DFT results

| formula | space group | case | functional | result |
|---|---|---|---|---|
| Mg2ScPd3 | P4/mmm | +3% uniaxial strain along [110] | r²SCAN | density of states within about 0.2 eV of the Fermi level 0.405 states/eV per atom; uniaxial stress, positive in tension 3.101 GPa |
| GaAsS₃Se | #1 | - | r²SCAN | volume 25 Å³/atom |
| SnCdCuAgSeS₃ | #1 | - | HISS | volume 24 Å³/atom |
| BiCdCs | #129 | +3.6% [100]/[001] shear strain | HSE | calculated band gap 0.0 eV |